* CaZrV2O8 (I-4m2): r²SCAN+rVV10 volume 12.5 Å³/atom
* SmPd2Al3 (P6/mmm): r2SCAN meta-GGA shear modulus 68 GPa, Young's modulus 172 GPa
* BiInTe (Pnma): r2SCAN meta-GGA formation energy -0.33 eV/atom
* Ra2PrInSe5 (Cmc21): HSE06 hybrid DFT (remark: without spin-orbit coupling) assured complexity factor of the holes in HSE06 1.5, assured density-of-states mass of the holes in HSE06 1.09 mₑ, complexity factor of the electrons in HSE06 1, electron mass in HSE06, in the lightest direction 0.17 mₑ, electron mass in HSE06, in the heaviest direction 0.46 mₑ, least vertical distance from the electrons' band to the next, near its edge, in HSE06 0.67 eV
* YZrO3 (C2): HSE06 hybrid DFT theoretical least direct gap 1.24 eV
* ilmenite-type TiSnO3 (R-3): r²SCAN's bands fitted to HSE06's (with spin-orbit coupling) band gap of the bands used, in HSE06 with spin-orbit coupling 1.71 eV
* TaMo2B2 (P4/mbm): Ziman's formula (on r²SCAN's electron-phonon coupling, with PBEsol's spin-orbit correction) rise of the phonon-limited resistivity with temperature at 300 K in r2SCAN, with any correction for spin-orbit coupling 0.393 % per K
* Ba2YAgO4 (P4/mmm): r2SCAN meta-GGA formation energy -2.62 eV/atom
* Na2MgSnS4 (I-4): Boltzmann equation in the hybrid HSE06 share of the lattice thermal conductivity that is tunnelling between modes at 300 K by the Boltzmann equation in HSE06 9.28 %, ratio of the best direction's lattice thermal conductivity to the worst's at 300 K by the Boltzmann equation in HSE06 1.14, lattice thermal conductivity in its worst direction at 300 K by the Boltzmann equation in HSE06 2.23 W/(m K), mean width of the phonons, as a share of their frequency, at 300 K by the Boltzmann equation in HSE06 3.33 %, mean lattice thermal conductivity in HSE06 at 300 K 2.45 W/(m K)
* byströmite (MgSb2O6): an independent-particle absorption spectrum (r²SCAN, shifted to HSE06's gap) theoretical height of the onset of absorption above the band gap 0.77 eV, birefringence at 589 nm 0.080, refractive index at 589 nm 1.92 [expt.: refractive index = 1.885 (bystromite, at 589 nm)]
* CuGeF6 (P-1): r2SCAN meta-GGA (remark: without scattering by spins) lattice thermal conductivity along a at 300 K by the Boltzmann equation in r2SCAN 5.30 W/(m K), lattice thermal conductivity along b at 300 K by the Boltzmann equation in r2SCAN 4.20 W/(m K), lattice thermal conductivity along c at 300 K by the Boltzmann equation in r2SCAN 4.99 W/(m K), mean lattice thermal conductivity with one isotope of each element at 300 K by the Boltzmann equation in r2SCAN 5.15 W/(m K), lattice thermal conductivity in its best direction at 300 K by the Boltzmann equation in r2SCAN 6.80 W/(m K)
* PdSnS (P213): PBEsol, with HSE06's band energies (remark: not converged) momentum relaxation time of holes 75 fs, hole mobility from full matrix elements, along the best axis 310 cm²/(V s), weighted hole mobility, the mobility times the density-of-states mass to the power 3/2 580 cm²/(V s), ambipolar mobility 105 cm²/(V s)
* Mg2TeSe (R3m): r²SCAN+rVV10 lattice thermal conductivity along a at 300 K by the Boltzmann equation in r2SCAN 12.97 W/(m K), lattice thermal conductivity along b at 300 K by the Boltzmann equation in r2SCAN 12.97 W/(m K), lattice thermal conductivity along c at 300 K by the Boltzmann equation in r2SCAN 10.34 W/(m K), free path beyond which half of the heat is carried at 300 K by the Boltzmann equation in r2SCAN 81.6 nm, mean lattice thermal conductivity with one isotope of each element at 300 K by the Boltzmann equation in r2SCAN 12.80 W/(m K), share of the heat-carrying phonons' scattering that is by four-phonon collisions at 300 K by the Boltzmann equation in r2SCAN 16.3 %
* NaGd2Te3 (Immm): r2SCAN meta-GGA density 6.44 g/cm³, energy above competing phases 20 meV/atom, cohesive energy 4.21 eV/atom, states at Fermi level 0.39 per eV per atom
* β-NbON: DD-RSH-CAM with spin-orbit coupling theoretical excess of the least direct gap over the band gap by DD-RSH-CAM 0.14 eV
* LiZn2InS4 (I-42m): derived from AMSET without the carriers' screening of phonons (r²SCAN's bands fitted to HSE06's, with spin-orbit coupling), and from the phonons' Boltzmann equation (r²SCAN+rVV10) peak figure of merit with holes at 600 K for the lattice scaled from 300 K 0.134